Formula & Symmetry & Case & Theory & Remark & Result \\
\hline
GeTi3 & Cmcm, orthorhombic & - & LDA & - & atomic volume 15.1 Å³ per atom \\
NbRh8 (001) & I4/mmm, tetragonal & slab thickness = 3.8 Å & HSE06 & doubtful: it includes the strain energy of another functional's geometry & specific surface energy 2.70 J/m^2 \\